Simulation summary

[DFT-r2SCAN] tetragonal MnTi2Sc (P4/nmm): E_form = 0.01 eV per atom
[r²SCAN+U+rVV10] Ni2Mo2Cl11 (P-1): theoretical density = 3.19 g/cm^3, E_compound − E_competing phases = 37 meV atom⁻¹
[r²SCAN+rVV10] monoclinic Ta2S5 (P21/m): theoretical density = 6.42 g/cm^3, E_compound − E_competing phases = 37 meV atom⁻¹, cohesive energy of the solid = 5.61 eV per atom, total DOS at the Fermi energy = 0.30 per eV per atom
[DFT-r2SCAN] triclinic WRuCu2O6 (P1): volume = 10.9 Å3/atom
[DFT-r2SCAN] ScPtSi (Pnma): E_form = -1.27 eV per atom
[r²SCAN+rVV10] orthorhombic CuPdVP2 (Pnma) (remark: the magnetic order is undecided): site magnetic moment (max.) = 0.52 Bohr magnetons, magnetization = 0.00 T, Fermi-level spin polarization magnitude = 0.00 %, E(lowest non-FM order) − E(FM) = -2 meV per magnetic atom
[DFT-r2SCAN] orthorhombic OsNiCo18Y4 (Imm2): E_form = -0.07 eV per atom
[DFT-r2SCAN] monoclinic TiZn2Sr2N4 (P21): theoretical density = 5.12 g/cm^3, E_compound − E_competing phases = 36 meV atom⁻¹, cohesive energy of the solid = 4.29 eV per atom
[RPBE] trigonal SnBi2O6 (P312), compare: mixture: RPBE equilibrium volume = 15.29 Å3/atom, ΔEf (RPBE) = -1.028 eV per atom
[r²SCAN+rVV10] NbWS5 (P63mc): theoretical density = 5.57 g/cm^3, E_compound − E_competing phases = 212 meV atom⁻¹, cohesive energy of the solid = 5.10 eV per atom, total DOS at the Fermi energy = 0.34 per eV per atom
[DFT-r2SCAN] triclinic Cr8InCd3AsSe3S12 (P1): K0 = 85 GPa
[DFT-r2SCAN] cubic GeV4O8 (F-43m) (remark: the magnetic order is undecided): total magnetic moment per atom = 0.00 μB/atom